{"formula": "a single Cu adatom on Mo(100)", "xc": "PBEsol", "remark": "the same calculation in r2SCAN+rVV10 missed its lab check on barriers", "adatom migration barrier for hopping in the most favorable direction [eV]": 0.827, "activation energy for surface diffusion by hopping, second-lowest-barrier direction [eV]": 0.881}
{"formula": "single Mo adatom on Pb-substituted Cu(100) (Pb in 1/4 of the top layer)", "xc": "r²SCAN+rVV10", "remark": "not checked against measurements; a lower route may have been missed; the adatom is metastable, as it's lower once it enters or rearranges the surface; it may sink or react before it hops; functionals disagree on its spin; the added element's arrangement is assumed", "adatom migration barrier for hopping in the most favorable direction [eV]": 0.374, "adatom–substrate atom exchange barrier [eV]": 0.435}
{"formula": "a single Ru adatom on Rh(100)", "xc": "RPBE", "remark": "the same calculation in r2SCAN+rVV10 missed its lab check on barriers; functionals disagree on its spin", "adatom migration barrier for hopping in the most favorable direction [eV]": 0.932, "adatom–substrate atom exchange barrier [eV]": 0.920}
{"formula": "single C adatom on uncoated AlN(10-10)", "xc": "rev-vdW-DF2", "remark": "the same calculation in r2SCAN+rVV10 missed its lab check on barriers; the program warned about an electronic state", "adatom migration barrier for hopping in the most favorable direction [eV]": 2.040, "activation energy for surface diffusion by hopping, second-lowest-barrier direction [eV]": 2.476}
{"formula": "single Ir adatom on a pseudomorphic Ru monolayer on Ir(111)", "xc": "PBEsol", "remark": "not checked against measurements; the added element's arrangement is assumed", "adatom migration barrier for hopping in the most favorable direction [eV]": 0.582}
{"formula": "one Cu atom on the otherwise adsorbate-free, distorted (100) surface of cubic TaN", "xc": "RPBE", "remark": "the same calculation in r2SCAN+rVV10 missed its lab check on barriers; a soft, vacancy-free slab, unlike the real crystal", "adatom migration barrier for hopping in the most favorable direction [eV]": 0.071, "activation energy for surface diffusion by hopping, second-lowest-barrier direction [eV]": 0.221}
{"formula": "a single Cu adatom on bare TaC(100)", "xc": "RPBE", "remark": "the same calculation in r2SCAN+rVV10 missed its lab check on barriers", "adatom migration barrier for hopping in the most favorable direction [eV]": 0.111}
{"formula": "one copper adatom on a 1×1 commensurate silver overlayer two atomic layers thick on W(110)", "xc": "PBEsol", "remark": "not checked against measurements; the added element's arrangement is assumed", "adatom migration barrier for hopping in the most favorable direction [eV]": 0.351, "adatom–substrate atom exchange barrier [eV]": 0.854}